Computed values

Compound; Space group; Theory; Modulus of rigidity [GPa]; Young's modulus of elasticity [GPa]
WFe2; P63/mmc; r2SCAN meta-GGA; 119; 305